{"formula": "ZnCdSSe", "sg": "P3m1", "case": "In atom occupying a Zn lattice site (site 3 of 3), 1 in 9", "xc": "r2SCAN meta-GGA", "remark": "doubtful: the moment doesn't fit the electron count, so bands are partly filled on this k-mesh", "net spin moment of the cell [μB]": 0.778, "largest spin moment on one atom [μB]": 0.219}
{"formula": "CoKO2", "sg": "Cmme", "case": "Mn atom occupying a Co lattice site, 1 in 8", "xc": "r2SCAN meta-GGA", "remark": "doubtful", "net spin moment of the cell [μB]": 0.158, "largest spin moment on one atom [μB]": 2.563}
{"formula": "Cd4S3Se", "sg": "P3m1", "case": "P atom occupying a Se lattice site, 25% P", "xc": "DFT-LDA", "remark": "doubtful: the moment doesn't fit the electron count, so bands are partly filled on this k-mesh", "net spin moment of the cell [μB]": 0.559, "largest spin moment on one atom [μB]": 0.114}
{"formula": "Mo3SeS5", "case": "Br substituting for S (site 1 of 3) in a sheet, 20% Br", "xc": "HSE06 hybrid DFT", "remark": "doubtful", "net spin moment of the cell [μB]": 0.333, "largest spin moment on one atom [μB]": 0.069}
{"formula": "InSc5N6", "sg": "P-3m1", "case": "neutral Sc vacancy (site 3 of 3), 48-atom cell", "xc": "BLYP", "remark": "doubtful: the moment doesn't fit the electron count, so bands are partly filled on this k-mesh", "net spin moment of the cell [μB]": 0.875, "largest spin moment on one atom [μB]": 0.110}
{"formula": "Al2GaInO6", "sg": "Cm", "case": "neutral Al vacancy (6-fold site), 30-atom cell", "xc": "GGA-PBEsol", "net spin moment of the cell [μB]": 2.999, "largest spin moment on one atom [μB]": 0.543}
{"formula": "Ga2InN3", "sg": "P3m1", "case": "Pb atom occupying an In lattice site (site 1 of 2), 1 in 6", "xc": "DFT-LDA", "remark": "doubtful", "net spin moment of the cell [μB]": 0.123, "largest spin moment on one atom [μB]": 0.019}
{"formula": "wurtzite boron nitride", "case": "Si atom occupying a B lattice site, 1 in 18", "xc": "GGA-PBEsol", "remark": "doubtful", "net spin moment of the cell [μB]": 0.182, "largest spin moment on one atom [μB]": 0.007}
{"formula": "SnSi7C6Ge2", "sg": "Pm", "case": "Fe substituting for Si (site 6 of 7), 14.3% Fe", "xc": "WC", "remark": "doubtful: the cells may differ in a second way, such as a distortion that only some of them made, so their differences needn't come from the stated change", "net spin moment of the cell [μB]": 2.036, "largest spin moment on one atom [μB]": 1.942}
{"formula": "beta-bismuth(I) iodide", "sg": "C2/m", "case": "Si atom occupying a Bi lattice site (3-fold site), 1 in 12", "xc": "PBEsol+D3(BJ)", "remark": "doubtful", "net spin moment of the cell [μB]": 0.500, "largest spin moment on one atom [μB]": 0.231}
{"formula": "karrooite (MgTi2O5)", "sg": "Cmcm", "case": "neutral Mg vacancy, 48-atom cell", "xc": "GGA-PBE", "net spin moment of the cell [μB]": 1.96, "largest spin moment on one atom [μB]": 0.206}
{"formula": "ZnMgO2", "sg": "R-3m", "case": "N atom occupying an O lattice site, 1 in 14", "xc": "WC", "net spin moment of the cell [μB]": 1, "largest spin moment on one atom [μB]": 0.468}